| formula | case | theory | remark | initial-state Zn 1s core-level binding energy shift relative to the Zn average in the defect-free film [eV] | ΔEB(Zn 1s, initial state) with respect to the same site in the defect-free cell [eV] |
|---|---|---|---|---|---|
| amorphous InGaZnO4 (cooled at 3 K/ps) | Zn atom (bonded to 4 O and 1 H; to 5 O without the defect; 1.92 Å from the defect) at interstitial H (charge -1; as H on metal; nearest metals In at 1.9 Å, Zn at 1.9 Å, Zn at 2.5 Å, In at 3.2 Å and In at 3.3 Å) | r2SCAN meta-GGA | not checked against measurements; a learned potential made the glass; usually not the lowest form at this charge; includes a lasting rearrangement of the glass; without the cell's charged background, about 0.2 eV higher per unit of positive charge; with the core hole its sign may differ | 0.18 | 0.40 |